Computed values

La$_6$RuRh$_2$Ir (R3, #146) by r²SCAN -> modulus of rigidity (G) 17.6 GPa, Young's modulus 47.5 GPa, Poisson coefficient 0.35, density 7.54 g cm⁻³, bulk modulus of elasticity 53.3 GPa, universal anisotropic index 0.14
Sr$_2$ZnRuO$_5$ (Cmc2$_1$, #36) by r²SCAN -> modulus of rigidity (G) 50.7 GPa, Young's modulus 129 GPa, Poisson coefficient 0.27, density 5.94 g cm⁻³, bulk modulus of elasticity 91.8 GPa, universal anisotropic index 1.1
Ba$_7$Rh$_2$Ag$_2$ (P-1, #2) by r²SCAN -> modulus of rigidity (G) 6.3 GPa, Young's modulus 17.0 GPa, Poisson coefficient 0.34, density 5.40 g cm⁻³, bulk modulus of elasticity 16.6 GPa, universal anisotropic index 3.4
LaPt2CuZn (I-4m2) by r²SCAN -> modulus of rigidity (G) 23.2 GPa, Young's modulus 65.5 GPa, Poisson coefficient 0.41, density 11.5 g cm⁻³, bulk modulus of elasticity 119 GPa, universal anisotropic index 0.27
WZnAl$_2$ (I4/mmm, #139) by r²SCAN -> modulus of rigidity (G) 120 GPa, Young's modulus 290 GPa, Poisson coefficient 0.21, density 8.63 g cm⁻³, bulk modulus of elasticity 165 GPa, universal anisotropic index 0.56
CaLu$_2$O$_4$ (Cmcm, #63) by r²SCAN -> modulus of rigidity (G) 70.0 GPa, Young's modulus 180 GPa, Poisson coefficient 0.29, density 8.08 g cm⁻³, bulk modulus of elasticity 142 GPa, universal anisotropic index 1.3; vs observed: CaLu2O4 (CaFe2O4 type, Pnma): density = 8.09 g/cm³ (single crystal, X-ray diffraction)
Ba$_3$CaMg$_8$ (R3m, #160) by r²SCAN -> modulus of rigidity (G) 13.6 GPa, Young's modulus 34.5 GPa, Poisson coefficient 0.26, density 2.74 g cm⁻³, bulk modulus of elasticity 24.4 GPa, universal anisotropic index 0.07
Ba$_3$Sr$_2$In$_4$ (P-3m1, #164) by r²SCAN -> modulus of rigidity (G) 13.5 GPa, Young's modulus 33.3 GPa, Poisson coefficient 0.23, density 5.06 g cm⁻³, bulk modulus of elasticity 20.6 GPa, universal anisotropic index 0.63